DFT results

Calculations on Bi$_2$TeSe$_2$ (#160) with optB86b-vdW yield a magnetic moment of 0.00 μB/atom.

With r2SCAN+rVV10, we obtain for MnRhAl$_2$ (#139) a magnetic moment of 0.00 μB/atom.

Calculations on HgCd$_2$S$_3$ (#9) with r2SCAN+rVV10 yield a magnetic moment of 0.00 μB/atom.

With DFT (r2SCAN), we obtain for Y4Co3Ga16 (P4/mmm) a magnetic moment of 0.00 μB/atom.

Calculations on CuCdGaTe$_3$ (#8) with hybrid DFT (HSE06) yield a magnetic moment of 0.00 μB/atom.

Calculations on Mg2Ga4Ge (I4/mmm) with r2SCAN+rVV10 yield a magnetic moment of 0.00 μB/atom.

With hybrid DFT (HSE06), we obtain for Cd$_2$SnSiN$_4$ (#31) a magnetic moment of 0.00 μB/atom.

With DFT (r2SCAN), we obtain for Ba$_7$Fe$_7$F$_{34}$ (#12) (remark: the magnetic order is undecided) a magnetic moment of 0.09 μB/atom.

Calculations on CaLaGaMoO$_6$ (#7) with r2SCAN+U (remark: the magnetic order is undecided) yield a magnetic moment of 0.20 μB/atom.

With DFT (LDA), we obtain for Ti3Ru (Immm) a magnetic moment of 0.00 μB/atom.

Calculations on Ca7Cu16SnS16 (P-3m1) with r2SCANh yield a magnetic moment of 0.00 μB/atom.

With hybrid DFT (HSE06), we obtain for Zn(N$_3$)$_2$ (#5) a magnetic moment of 0.00 μB/atom.